4H-SiC (space group P63mc), Cl on C's site next to a vacancy of Si, 4H polytype, charge 0, spin 1/2, on the hexagonal site of C and the quasi-cubic site of Si, about C1 symmetry, nucleus: C with 3 Si at 1.83 to 1.84 Å, with the most spin; PBEsol on HSE06 geometries; isotropic ¹³C hyperfine coupling constant: 59.0 MHz; anisotropic ¹³C HFC A_aniso (A∥ = A_iso + 2A_aniso): 41.1 MHz; Voronoi atomic spin population ρ: 0.469 electrons
diamond (carbon), B-vacancy complex (V_C–B_C), charge 0, spin 1/2, about Cs symmetry, nucleus: C with 4 C at 1.54 to 1.56 Å, 2.44 Å from the atom with the most spin, mean of 2 alike, the lower in isotropic coupling's size of 2 such; DD-PBE0 on HSE06 geometries (remark: may be spin-contaminated); isotropic ¹³C hyperfine coupling constant: 23.0 MHz; anisotropic ¹³C HFC A_aniso (A∥ = A_iso + 2A_aniso): 3.73 MHz; Voronoi atomic spin population ρ: 0.028 electrons
ordered Hf0.5Zr0.5O2 (space group #7), C substituting for O (C_O), polar orthorhombic phase, Hf and Zr in alternate (001) planes, charge +3, spin 1/2, on the O site with 2 Hf and 2 Zr at a mean 2.19 Å, about C1 symmetry, nucleus: C with 2 O at 1.38 to 1.39 Å, 1 Hf at 2.26 Å and 2 Zr at 2.32 to 2.74 Å, part of the defect and with the most spin; PBEsol on HSE06 geometries; isotropic ¹³C hyperfine coupling constant: 51.3 MHz; anisotropic ¹³C HFC A_aniso (A∥ = A_iso + 2A_aniso): 55.3 MHz; Voronoi atomic spin population ρ: 0.505 electrons
wurtzite AlN (space group P63mc), C on Al's site, charge -2, spin 1/2, about Cs symmetry, nucleus: C with 2 N at 1.53 Å and 2 Al at 2.13 Å, part of the defect and with the most spin; HSE06 (remark: this charge is never the stable one); isotropic ¹³C hyperfine coupling constant: 257 MHz; anisotropic ¹³C HFC A_aniso (A∥ = A_iso + 2A_aniso): 72.2 MHz; Voronoi atomic spin population ρ: 0.696 electrons; local s-channel spin population (PAW-sphere projection): 0.048 electrons; l = 1 component of the spin population in the atom's PAW sphere: 0.382 electrons
A-lanthanum oxide, C substituting for La (C_La), charge +3, spin 1, about C1 symmetry, nucleus: C with 3 O at 1.28 to 1.31 Å and 2 La at 3.10 to 3.21 Å, part of the defect, 3.82 Å from the atom with the most spin; PBEsol on HSE06 geometries (remark: a lower, rearranged state exists; not fully relaxed); isotropic ¹³C hyperfine coupling constant: -2.36 MHz; anisotropic ¹³C HFC A_aniso (A∥ = A_iso + 2A_aniso): 0.41 MHz; Voronoi atomic spin population ρ: -0.001 electrons
rock-salt magnesium oxide, C substituting for O (C_O), charge +2, spin 1, about C2v symmetry, nucleus: C with 1 O at 1.39 Å and 4 Mg at 2.10 to 2.30 Å, part of the defect and with the most spin; HSE06 (remark: this charge is never the stable one); isotropic ¹³C hyperfine coupling constant: 50.2 MHz; anisotropic ¹³C HFC A_aniso (A∥ = A_iso + 2A_aniso): -36.3 MHz; Voronoi atomic spin population ρ: 1.326 electrons; local s-channel spin population (PAW-sphere projection): 0.039 electrons; l = 1 component of the spin population in the atom's PAW sphere: 0.723 electrons
β-silicon nitride, C substituting for N adjacent to Al substituting for Si (C_N–Al_Si), charge +1, spin 1/2, on the N site with 3 Si at a mean 1.73 Å, about C1 symmetry, nucleus: C with 1 N at 1.54 Å, 2 Si at 1.93 Å and 1 Al at 2.26 Å, part of the defect and with the most spin; r²SCAN on HSE06 geometries (remark: in a test radical the isotropic part was over 25% off the all-electron value); isotropic ¹³C hyperfine coupling constant: 117 MHz; anisotropic ¹³C HFC A_aniso (A∥ = A_iso + 2A_aniso): 60.2 MHz
corundum (alumina), C substituting for O (C_O), charge 0, spin 1, about C2 symmetry, nucleus: C with 4 Al at 1.94 to 2.09 Å, part of the defect and with the most spin; PBEsol on HSE06 geometries; isotropic ¹³C hyperfine coupling constant: 27.8 MHz; anisotropic ¹³C HFC A_aniso (A∥ = A_iso + 2A_aniso): -32.3 MHz; Voronoi atomic spin population ρ: 1.352 electrons